r2SCAN gives Ni$_{12}$ZnGa$_{3}$ [P4/mmm] a g(E$_{F}$) of 0.54 per eV per atom.